the gas-phase ligand exchange HfF4 + TiCl4 → HfClF3 + TiCl3F / collision-limit rate theory on r2SCAN-D4//ωB97X-D3(BJ) (remark: not checked against measurements; no saddle was found, and the real rate may be far lower) / common logarithm of an upper bound on the second-order rate coefficient in cm³ molecule⁻¹ s⁻¹ at 100 °C in the infinite-pressure limit: -9.7 / common logarithm of an upper bound on the second-order rate coefficient in cm³ molecule⁻¹ s⁻¹ at 200 °C in the infinite-pressure limit: -9.6 / common logarithm of an upper bound on the second-order rate coefficient in cm³ molecule⁻¹ s⁻¹ at 300 °C in the infinite-pressure limit: -9.6 / common logarithm of an upper bound on the second-order rate coefficient in cm³ molecule⁻¹ s⁻¹ at 400 °C in the infinite-pressure limit: -9.6
step in which adsorbed MoO2Br2 and adsorbed SiI3 react to give adsorbed MoO2Br and adsorbed SiBrI3 on Si-terminated Mo3Si(110) / optB88-vdW//rev-vdW-DF2 (remark: this method puts whole depositions too far uphill) / reaction energy E_rxn, non-interacting separate adsorbates: 0.44 eV
amorphous In-Ga-Zn oxide (In:Ga:Zn = 1:1:4), Zn atom (neighbours O at 1.87, 1.88, 2.07 and 2.21 Å; nearest metal Zn at 2.88 Å; 2.3 Å from the defect) at an O vacancy (charge +2; the missing O was bonded to 1 Ga and 3 Zn; nearest metals Zn at 1.8 Å, Zn at 2.3 Å, Zn at 2.3 Å, Ga at 2.3 Å and Ga at 3.2 Å) / LAK ΔSCF on r2SCAN geometries (remark: not checked against measurements; a learned potential made the glass; includes a lasting rearrangement of the glass; without the cell's charged background, about 0.2 eV higher per unit of positive charge) / ΔEB(Zn 2p) with respect to the pristine-film Zn average: -0.14 eV
gaseous Nb(NMe2)4⁺, singlet, cation of: tetrakis(dimethylamido)niobium / ωB97X-D3(BJ) / centre-to-ligand Nb–N distance: 1.931 angstrom / smallest N–Nb–N valence angle: 107 degrees / maximum N-Nb-N angle: 111 degrees
monoclinic (P21/c) HfO2 with Sc on 6.25% of the cation sites and compensating vacancies on 1.56% of the O sites, clamped to the polar phase's (111) plane at +2% biaxial strain, in its own lowest orientation, one quasi-random Hf30Sc2O63 cell / r2SCAN+rVV10 (remark: not checked against measurements) / shortest cell edge in the pseudocubic setting: 4.938 angstrom / intermediate-length cell edge in the pseudocubic setting: 5.098 angstrom / largest of the three pseudocubic cell lengths: 5.292 angstrom
adsorbate-free Ru(0001), reaction AlMe2(OiPr) → AlMe(OiPr)* + Me* (dissociative adsorption), periodic surface cell, 1.01 nm² / rev-vdW-DF2//r2SCAN+rVV10 (remark: not checked against measurements) / reaction energy from separated reactants to product: -2.41 eV / product energy referenced to the separated reactants, at the energetically preferred site found: -2.72 eV
Si(001)-(2×1):H surface, apart from the reacting sites, reaction SiCl3* + H* → SiCl2* + HCl(g) (elimination from an adsorbed fragment; the group's Cl leaves with the other site's H, and its Si atom bonds to that site) at the two atoms of one dimer (Si-SiCl3 and Si-H), periodic surface cell, 2.36 nm² / r2SCAN+rVV10 (remark: not checked against measurements) / energy barrier: 2.89 eV / energy barrier of the reverse surface reaction, from adsorbed products: 0.78 eV
the reaction SiH(CH3)3* → SiH(CH3)2* + CH3* on Mo(110) / RPBE//rev-vdW-DF2 (remark: not checked against measurements) / reaction energy E_rxn, non-interacting separate adsorbates: -1.32 eV
fcc Ir [Fm-3m], Pd on Ir's site next to a vacancy of Ir, in the lowest form on its migration path / PBEsol (remark: this method missed its lab check) / V_rel: -4.8 Å^3
amorphous Al2O3 with an amorphous HfO2 overlayer, Hf atom (bonded to 7 O at 2.05 to 2.37 Å; 2.9 Å from the defect's centre; 3.1 Å into the amorphous HfO2 from the interface) at an O vacancy (charge +1; spin moment 1 μB; 1.7 Å into the amorphous HfO2 from the interface) in a stack / HSE06 ΔSCF (remark: atoms' shifts narrowly missed their lab check; one small model of the interface; the mean of any spin-split line; includes a wider rearrangement of the stack; the carrier is trapped on other atoms nearby; includes a move of the unpaired electrons, which photoemission may not show; the frozen core made Hf's shifts 21% too large in test molecules) / defect-induced shift in the Hf 4f binding energy of the same atom: -0.13 eV
cubic diamond (carbon), complex of a substitutional Si dopant and a H interstitial defect, charge +1, C1 symmetry, atom: the defect's H, with 2 C as neighbours / r2SCAN / on-site force constant along the stiffest axis (all other atoms fixed): 35.8 eV/Å² / second-largest eigenvalue of the single-atom Hessian (all other atoms frozen): 7.12 eV/Å² / minimum principal value of the onsite force-constant tensor Φii (all other atoms clamped): 1.00 eV/Å² / ΔZPE (H − D, harmonic approximation): 87 meV
amorphous Ga2O3, O atom (neighbours Ga at 1.76 Å (which has 4 O), Ga at 1.84 Å (4 O), Ga at 2.31 Å (5 O); 2.77 Å from the defect) at an O vacancy (charge +2; the missing O was bonded to 3 Ga; nearest metals Ga at 2.1 Å, Ga at 2.4 Å, Ga at 3.0 Å, Ga at 3.2 Å and Ga at 3.5 Å) / r2SCAN (remark: not checked against measurements; a learned potential made the glass; the structure isn't a minimum in HSE06; includes a lasting rearrangement of the glass; without the cell's charged background, about 0.2 eV higher per unit of positive charge; with the core hole its sign may differ) / initial-state chemical shift of the O 1s binding energy from its mean in the defect-free film: 0.09 eV / O 1s binding energy shift in the initial-state approximation, relative to the same atom without the defect: 0.61 eV
gas-phase reaction e + AlBr → Br⁺ + Al + 2e / r2SCAN-D4//ωB97X-D3(BJ) (remark: not checked against measurements) / thermochemical threshold Eth(0 K): 16.31 eV
anatase TiO2 with 2 Gd for Ti and 1 O vacancy in 8 formula units, lowest arrangement found, stress-free, space group P1, the ideal anatase cell's axes a ≤ b, single domain at 0 K and fixed strain / r2SCAN+rVV10 with PBEsol's Born charges and ε∞ (remark: this method missed its lab check; the anatase cell is probably only metastable; the anatase cell is partly reconstructed) / smallest principal component of the static permittivity tensor: 20.9 / principal static dielectric constant ε2 (ε1 ≤ ε2 ≤ ε3): 25.5 / largest eigenvalue of the static dielectric tensor: 29.5
gas-phase ligand exchange Ni(CH2CHCH2)Cp + Al(CH3)3 → Ni(CH3)Cp + Al(CH2CHCH2)(CH3)2 / PW6B95-D3(BJ)//ωB97X-D3(BJ) (remark: not checked against measurements) / reaction enthalpy ΔHr (298 K): 95.2 kJ/mol
B adatom on the Si-terminated (111) surface of CoSi2 / rev-vdW-DF2 / d_min(B–Si), adsorbate B to surface Si: 1.97 angstrom / d_min(B–Co), adsorbate B to surface Co: 2.19 angstrom
gas-phase reaction ZrCl3(NEt2) → ZrCl3 + NEt2 / a collision-limit estimate on ωB97M-V//PBE0-D3(BJ) (remark: not checked against measurements) / upper bound on log10(k∞/s⁻¹) at 200 °C: -21.8 / upper bound on log10(k∞/s⁻¹) at 300 °C: -14.6 / upper bound on log10(k∞/s⁻¹) at 400 °C: -9.6
methylated amorphous SiO2 as a model for SiOCH, with 2.8 Si–CH3 nm⁻² and 1.4 OH nm⁻², (dimethylamino)dimethyl(octyl)silane adsorbed, simulation cell cross-section 2.90 nm² / ωB97M-V//r2SCAN+rVV10 (remark: not checked against measurements; one patch of a glass that a learned potential made; the slab may have a lower form) / molecular adsorption energy (negative if bound): -1.16 eV
freestanding GaN thin film with (0001) orientation and 4 cation layers derived from the wurtzite structure (P63mc), bare, faces named by its polarization as cut / r2SCAN+rVV10 (remark: not checked against measurements; the film left that phase as it relaxed, and what it became depends on the search) / effective coordination number in cation layer 1, counted from the positively polarized surface: 3.0 / effective coordination number in cation layer 2, counted from the positively polarized surface: 3.0 / effective coordination number in cation layer 3, counted from the positively polarized surface: 3.0 / effective coordination number in cation layer 4, counted from the positively polarized surface: 3.0
SiOₓ glass (x = 1.5, simulated as Si44O66), reaction Si-O + H2O → Si-OH + H-O of one molecule with one Si-O bond, cleavage of one 1.64 Å bond selected for a low-lying TS, attacked Si coordinated to 3 O and 1 Si, departing O to 2 Si, bond angle 141° at that O / PBE0-D3(BJ) on r2SCAN+rVV10 geometries (remark: not checked against measurements; the glass is a bond-switching model) / E(pre-reaction complex) − E(empty glass) − E(free molecule): -0.36 eV
amorphous InGaZnO4 (cooled at 3 K/ps), O atom (bonded to 2 In, 1 Ga and 1 Zn; 3.96 Å from the defect) at interstitial H (charge +1; as a hydroxyl; nearest metals Ga at 2.5 Å, Ga at 2.6 Å, In at 2.6 Å, In at 2.7 Å and In at 2.7 Å) / LAK on r2SCAN geometries (remark: such values missed their lab check; a learned potential made the glass; the sign means little, as η is near 1) / ¹⁷O C_Q: -3.10 MHz
pristine (-111) facet of monoclinic-phase ZrO2, ordered monolayer of the carboxylic acid C7H6O2 (R-COOH → RCOO* + H*, R = phenyl, H* on a surface anion), grafting density 2.25 molecules/nm², 1 per simulation cell / rev-vdW-DF2 / average number of bonds to the surface: 2 per molecule / average O(molecule)–Zr(surface) bond distance: 2.24 angstrom
oxygen vacancy in 4:1:1 amorphous In-Ga-Zn oxide (In:Ga:Zn cation ratio), independent structural model 4 with 174 atoms / HISS + transition-state theory with r2SCAN prefactors (remark: a learned potential made the glass; not checked against measurements; the highest saddle's energy is only estimated; corrected for the glass's own relaxation) / defect diffusivity at 100 °C in charge state +2, as log10(D in cm²/s): -26.5 / defect diffusivity at 200 °C in charge state +2, as log10(D in cm²/s): -21.0 / defect diffusivity at 300 °C in charge state +2, as log10(D in cm²/s): -17.4 / defect diffusivity at 400 °C in charge state +2, as log10(D in cm²/s): -14.8
gaseous ScCl3(OMe2), name: trichloro(dimethyl ether)scandium / ωB97M-V without VV10//ωB97X-D3(BJ) / magnitude of the dipole moment: 6.27 D